Calculated properties

Task: estimate the r2SCAN result for a Cᵢ center in Ti₃Pd₅In in P4/mmm.
Answer: interstitial carbon binding energy 1.88 eV, ΔV on adding one C atom 8.3 Å3 and difference in total cell magnetic moment (with minus without one interstitial C atom) -0.01 Bohr magnetons

Task: estimate the r2SCAN result for a Cᵢ center in Y₈Rh₃Pd₂₁ in Fm3̄m.
Answer: interstitial carbon binding energy 1.87 eV, ΔV on adding one C atom 3.4 Å3 and difference in total cell magnetic moment (with minus without one interstitial C atom) 3.25 Bohr magnetons